Computed values

## SrPo in Fm-3m, (110) surface, 11.9 Å film
mTASK results
E_vac − E_VBM: 3.87 eV

## ordered GaTe0.5S0.5, 2D sheet
DFT-LDA results
E_vac − E_VBM: 5.73 eV

## Bi2 I2 S1 Se1 in Pm, 2D sheet, 2 layers
HSEsol results
remark: doubtful
E_vac − E_VBM: 6.48 eV

## (0 0 1)-oriented As1 Au1 Te1 surface in C2/m, 6.6 Å film
hybrid DFT (HSE06) results
E_vac − E_VBM: 5.01 eV

## MgLa2HfO6, (11-20) film, about 11 Å thick, with Se for the outermost O
hybrid DFT (HSE06) results
E_vac − E_VBM: 7.53 eV

## bismuth diselenide (BiSe2) in C2/m, 2D sheet, 3 layers
HSEsol+SOC results
E_vac − E_VBM: 5.20 eV

## TiSnPtS6 in R3, sheet, 2 layers
HSEsol results
remark: doubtful: the cells may differ in a second way, such as a distortion that only some of them made, so their differences needn't come from the stated change
E_vac − E_VBM: 7.10 eV

## YCuO3 in Pnma, (100) surface, 9.3 Å film
DFT (r2SCAN) results
E_vac − E_VBM: 6.07 eV